crystal & symmetry & theory & G_H [GPa] & Hill Young's modulus E_H [GPa] & C11 [GPa] & C12 [GPa] & C13 [GPa] & C33 [GPa] \\
\hline
Sc2As & P4/nmm & PET-MAD-S 1.6 (machine-learned potential) & 51.23 & 125.7 & 120.5 & 53.96 & 38.43 & 197.1 \\
Ta2VRh & #123 & PET-OMat-S (machine-learned potential) & 72.37 & 194.8 & 291.4 & 195.1 & 154.4 & 308.3 \\
NbCu2Pt & P4/mmm & PET-MAD-S 1.6 (machine-learned potential) & 32.19 & 90.93 & 223.7 & 199.1 & 151.8 & 171.3 \\
AgY4Ga3 & #123 & PET-OMat-S (machine-learned potential) & 26.75 & 70.35 & 113.6 & 18.74 & 57.37 & 76.41 \\